Simulation summary

Within r2SCAN+rVV10//rev-vdW-DF2, WOF<sub>3</sub>* → WOF<sub>2</sub>* + F* on O-precovered, Si-terminated tetragonal WSi<sub>2</sub>(112) (12.9 O/nm²) (lateral cell area: 1.24 nm²) (remark: the same calculation in rev-vdW-DF2 missed its lab check on clean surfaces' barriers; the surface itself rearranges; the layer rearranges into a higher form than its reference, and a lower one may exist; may include a further rebuilding of the surface; a reactant or product has no intact minimum; further bonds break past the saddle) is found to have an E<sub>a</sub> from the adsorbed reactant of 0.03 eV. Within rev-vdW-DF2, AlH<sub>3</sub>(N(CH<sub>3</sub>)<sub>3</sub>)* decomposition to AlH<sub>3</sub>* and N(CH<sub>3</sub>)<sub>3</sub>* over Pt(111) (remark: this method missed its lab check; the path may rise further; it probably has a faster way to split; only an estimate, as no saddle converged; further bonds break past the saddle) is found to have an E<sub>a</sub> from the adsorbed reactant of 0.31 eV and a transition-state level on the energy profile, with the gas-phase reactant as zero of -0.18 eV. the reaction HF* → F* + H* on Al/Cu-terminated η2-CuAl(001) (axes b < c < a) was studied in optB88-vdW//rev-vdW-DF2 (remark: the same calculation in rev-vdW-DF2 missed its lab check), where its E<sub>a</sub> from the adsorbed reactant equals 0.06 eV and its transition-state level on the energy profile, with the gas-phase reactant as zero equals -0.35 eV. the reaction Al(N(CH3)3)* → Al* + N(CH3)3* on Al/Ru-terminated RuAl(110) was studied in optB88-vdW//rev-vdW-DF2 (remark: the same calculation in rev-vdW-DF2 missed its lab check), where its E<sub>a</sub> from the adsorbed reactant equals 0.73 eV.